Sc on Si's site in 4H-SiC (space group P63mc) (4H polytype, charge 0, spin 1/2, on the quasi-cubic site of Si, about Cs symmetry) was studied in r²SCAN on HSE06 geometries, where its total spin population on the C atoms equals 0.88 electrons, its total spin population on the Sc atoms equals 0.10 electrons and its total spin population on the Si atoms equals 0.02 electrons.
A Si atom (bonded to 4 O at 1.60 to 1.63 Å; bonded to the added O; 1.7 Å into the amorphous SiO2 from the SiO2/HfO2 interface nearest the channel's upper face) at interstitial O (charge -2; 3.1 Å into the amorphous SiO2 from the SiO2/HfO2 interface nearest the channel's upper face) in a stack of Si(001)/SiO2/HfO2 stack was studied in r²SCAN ΔSCF on HSE06 geometries (remark: atoms' shifts narrowly missed their lab check; one small model of the interface; includes a wider rearrangement of the stack; atoms move off their sites; the frozen core made Si's shifts 12% too large in test molecules), where its ΔEB(Si 2p) relative to the same atom in the defect-free system equals -0.59 eV.